Computed values

- Ca3PdCu (P21/m), (010) surface, 6.3 Å film: optB88-vdW density of states within about 0.2 eV of the Fermi energy 0.583 states/eV per atom